Calculated properties

## bare Si(100), with buckled dimers (p(2×2)), C atom (bonded to 3 H and C; one of 2 alike) of intact adsorbed SiH3(NEt2), coverage 0.85 per nm²
PBEsol ΔSCF on r2SCAN+rVV10 geometries results
remark: not checked against measurements; at best metastable, as a reacted form is lower
core-level C 1s binding-energy shift (relative to C bonded to 3 H and C in gaseous SiH3(NEt2)): -0.41 eV

## gas-phase dissociation MgH(NHMe)⁺ → Mg(NHMe) + H⁺
ωB97M-V//ωB97X-D3(BJ) results
remark: not checked against measurements
dissociation energy at 0 K: 8.81 eV

## amorphous Al2O3 with 7.2 OH per 100 Å² of surface, bis(tert-butylimido)bis(dimethylamido)molybdenum adsorbed on a full inhibitor layer of (dimethylamino)trimethylsilane (bound by SiMe3(NMe2) + H* → SiC3H9* + C2H7N; 2.7 per nm²), lateral cell area: 1.11 nm²
rev-vdW-DF2//r2SCAN+rVV10 results
remark: not checked against measurements; crowded by its periodic images; one patch of a glass that a learned potential made; the slab has a lower form
molecular adsorption energy (negative if bound): -0.81 eV

## the gas-phase dissociative ionization e⁻ + MoF4 → MoF3 + F⁺ + 2 e⁻
ωB97M-V//ωB97X-D3(BJ) results
remark: not checked against measurements
thermochemical threshold energy at 0 K: 21.92 eV

## bare Ta(110), O atom (in C2H3O; bonded to C, and to 3 Ta of the surface) of reacted acetic acid (split into C2H3O (on Ta) and OH (on Ta)), coverage 0.81 per nm²
r2SCAN ΔSCF on r2SCAN+rVV10 geometries results
remark: not checked against measurements; other products may be lower
core-level O 1s binding-energy shift (relative to O bonded to C in gaseous AcOH, after adding the adsorbate-free surface's work function): -1.25 eV
initial-state part of the O 1s shift (relative to O bonded to C in gaseous AcOH, after adding the adsorbate-free surface's work function): 2.92 eV
final-state (screening) part of the O 1s shift (relative to O bonded to C in gaseous AcOH, after adding the adsorbate-free surface's work function): -4.17 eV

## clean RuAl(110), Sn atom (in C6H18N3Sn; bonded to 3 N, and to Ru of the surface) of reacted Sn(NMe2)4 (split into C6H18N3Sn (on Al and Ru) and C2H6N (on Al and Ru)), θ = 1.00 nm⁻²
RPBE ΔSCF on r2SCAN+rVV10 geometries results
remark: its lab check passed, but had no case like this; its calibration, in a metal, may not carry over; other products may be lower
core-level Sn 3d5/2 binding energy (from the Fermi level, calibrated to one measured line): 485.26 eV

## amorphous Ta2O5 with 4.7 OH/nm², functionalized by O-H* + MoF6 → O-MoF5* + HF, reaction MoF5* + H2 → MoHF4* + HF, surface cell area 1.27 nm², p = 10 Pa
transition-state theory on rev-vdW-DF2//r2SCAN+rVV10 results
remark: not checked against measurements; a lower path may exist; one patch of a glass that a learned potential made; the precursor's own reaction is doubtful; the slab has a lower form
Arrhenius activation energy of the reaction from the adsorbed state (250 °C): 1.42 eV
log10 of the rate constant of the reaction from the adsorbed state in s⁻¹ (250 °C): -3.9
log10 of the reverse rate constant in s⁻¹ (250 °C): 10.0
log10 of the reaction probability per collision (250 °C): -16.8

## an N vacancy near the interface of Si3N4 on the polar faces of GaN, 0.8 Å into the GaN from interface 2, the N face, (000-1), of GaN against Si3N4, total charge +2, reaction: H in the N vacancy → the vacancy + H on a nearby anion
HSE06 + transition-state theory with a kT/h prefactor results
remark: one path at one site in one model; not checked against measurements
log10 of the zero-point-corrected forward rate per second (at 125 °C): -9.5
log10 of the zero-point-corrected forward rate per second (at 400 °C): -0.1
log10 of the zero-point-corrected reverse rate per second (at 125 °C): -30.0
log10 of the zero-point-corrected reverse rate per second (at 400 °C): -12.2

## ZrO2 with the tetragonal P42/nmc structure, pinned to the (101) surface mesh of the polar phase at +2% biaxial strain, own lowest-energy film orientation
PBEsol results
remark: the same calculation in r2SCAN+rVV10 missed its lab check
mean static permittivity (at fixed strain): 49.3
static permittivity normal to the film (at fixed strain, with its fourfold axis at about 45° to the film's normal): 39.6
lowest principal static permittivity (at fixed strain): 18.6
middle principal static permittivity (at fixed strain): 61.8
highest principal static permittivity (at fixed strain): 67.4

## an isolated pair of neutral O and Na atoms, lowest electronic state found, spin-unrestricted
scalar-relativistic r2SCAN results
net number of unpaired spins (0.8 Å apart): 1
net number of unpaired spins (0.9 Å apart): 1
net number of unpaired spins (1 Å apart): 1
net number of unpaired spins (1.1 Å apart): 1
net number of unpaired spins (1.2 Å apart): 1
net number of unpaired spins (1.3 Å apart): 1

## pair of neutral Sr and Ag atoms in vacuum, lowest electronic state found, head-on collision, vs. center-of-mass energy
scalar-relativistic LDA results
remark: not checked against measurements
distance of closest approach (at 1000 eV): 0.676 Å
distance of closest approach (at 3000 eV): 0.477 Å

## gaseous OsF6, name: osmium hexafluoride
binary-encounter-Bethe (BEB) theory on Hartree-Fock orbitals with an ωB97M-V threshold results
remark: not checked against measurements; its ionization threshold is unsure; Hartree-Fock's electronic state may differ from DFT's
electron-impact ionization rate coefficient (Maxwellian electrons, kT = 2 eV): 1.3e-17 m³/s
electron-impact ionization rate coefficient (Maxwellian electrons, kT = 3 eV): 2.1e-16 m³/s
electron-impact ionization rate coefficient (Maxwellian electrons, kT = 5 eV): 2.8e-15 m³/s
electron-impact ionization rate coefficient (Maxwellian electrons, kT = 10 eV): 2.8e-14 m³/s

## uncharged aqueous species [Nb(C6H6O7)(OH)3], distorted octahedral, singlet, ligand bound by 1 alcohol O and 2 carboxyl O, protonated at carboxyl O ×2; ligand, in any protonation state: citrate
ωB97M-V/SMD//B3LYP-D4 with no outer waters results
HOMO energy: -10.204 eV
LUMO energy (may be a diffuse state): 0.336 eV
continuum solvation energy: -155.1 kJ/mol
dipole moment: 9.02 D

## α-Ga2O3 (R-3c), Mn(Ga)
HSE06 results
remark: less sure for a partly filled d or f shell; the host's gap may be too narrow; this method missed its lab check
transition level above valence band (+1/0): 2.45 eV
transition level below conduction band (+1/0): 2.19 eV
transition level above valence band (0/-1): 3.37 eV
transition level below conduction band (0/-1): 1.26 eV

## the gas-phase dissociation PdMe⁻ → Pd + CH3⁻
ωB97M-V//ωB97X-D3(BJ) results
remark: not checked against measurements
dissociation energy at 0 K: 2.52 eV

## monoclinic HfO2 (P21/c), interstitial Hf, net spin 1 μB at charge +1 and 0 μB at charge 0, in a metastable form at charge +1
DD-r2SCAN results
remark: the host also self-traps holes; such values missed their lab check
vertical emission energy if radiative (hole capture at charge 0): 4.43 eV
vertical photoionization energy (hole release from charge +1): 5.97 eV

## bare Co(0001), reaction Ru(tmm)(CO)3 → Ru(tmm)(CO)2* + CO* (Ru(tmm)(CO)3 = tricarbonyl(trimethylenemethane)ruthenium) at a full inhibitor layer of (dimethylamino)trimethylsilane (bound by SiMe3(NMe2) → SiC5H14N* + ½ H2; 2.0 per nm²), 1.47 nm² cell
rev-vdW-DF2//r2SCAN+rVV10 results
remark: not checked against measurements; the inhibitors move aside, over an unknown barrier
reaction energy (from the separated reactants to the adsorbed products): -1.91 eV

## gaseous SF2Cl, name: chlorodifluorosulfur
binary-encounter-Bethe (BEB) theory on Hartree-Fock orbitals with an ωB97M-V threshold results
remark: not checked against measurements
electron-impact ionization rate coefficient (Maxwellian electrons, kT = 2 eV): 9.6e-17 m³/s
electron-impact ionization rate coefficient (Maxwellian electrons, kT = 3 eV): 9.4e-16 m³/s
electron-impact ionization rate coefficient (Maxwellian electrons, kT = 5 eV): 7.2e-15 m³/s
electron-impact ionization rate coefficient (Maxwellian electrons, kT = 10 eV): 4.3e-14 m³/s

## a single W adatom at a close-packed step of Ag(100)
transition-state theory on PBEsol with r2SCAN+rVV10's prefactor results
remark: the same calculation in r2SCAN+rVV10 missed its lab check on barriers; the adatom is metastable, as it's lower once it enters or rearranges the surface
rate per path of descending the step by a hop (25 °C): 3.5e-07 s⁻¹
rate per path of descending the step by a hop (100 °C): 0.0022 s⁻¹
rate per path of descending the step by a hop (250 °C): 46 s⁻¹
rate per path of descending the step by a hop (400 °C): 11000 s⁻¹

## Ta(NMe2)5 adsorbed on bare rutile TiO2(110), coverage 0.87 per nm², intact
HSE06-D3//r2SCAN+rVV10 results
remark: not checked against measurements; the gap nearly closes, so it's sensitive to the cell and method; depends on the slab's thickness
adsorption energy (negative if bound): -1.45 eV

## the gas-phase reaction Hf(vinyl)4 → HfH(vinyl)3 + C2H2
transition-state theory on PBE0-D3(BJ)//ωB97M-V results
remark: not checked against measurements; the saddle lies below the separated products
log10 of the high-pressure rate constant in s⁻¹ (200 °C): -7.3
log10 of the high-pressure rate constant in s⁻¹ (300 °C): -3.7
log10 of the high-pressure rate constant in s⁻¹ (400 °C): -1.1

## gaseous SiF3(OSiMe3), name: trifluoro(trimethylsiloxy)silane
r2SCAN-D4//ωB97X-D3(BJ) results
remark: not checked against measurements
vertical ionization energy: 10.34 eV
adiabatic ionization energy: 9.49 eV

## net ALD reaction MoCl5(g) + 13/4 SiH3N(CH3)2(g) → MoSi2(s) + 13/2 H2(g) + 13/4 CH3NCH2(g) + 5/4 SiCl4(g)
optB88-vdW//rev-vdW-DF2 results
remark: this method missed its lab check, putting depositions too far uphill
electronic reaction energy: 0.36 eV
reaction free energy with each gas at 1 bar (200 °C): -4.05 eV
reaction free energy with each gas at 1 bar (300 °C): -4.81 eV
reaction free energy with each gas at 1 bar (400 °C): -5.58 eV

## clean Ru(0001), reaction nPrCOOH → C4H7O2* + H* (by O-H scission; nPrCOOH = butanoic acid), lateral cell area: 1.01 nm²
RPBE//r2SCAN+rVV10 results
remark: r2SCAN+rVV10 missed its lab check on barriers
activation barrier (from the adsorbed state): 0.56 eV
transition-state energy (relative to the separated reactants): 0.50 eV